Calculated properties

Compound  Space group  Case  experiment  Theory  Remark  Result
palladium(II) selenide(11-20) surface  P63/mmc  t_film = 7.6 Å  -  r²SCAN  -  surface formation energy 0.55 J m-2
yttria  R-3c  -  Y2O3 (Ia-3): formation enthalpy = -1905.3 kJ/mol (298 K)  GGA-PBEsol  doubtful: it includes the strain energy of another functional's geometry  formation energy per atom -3.64 eV per atom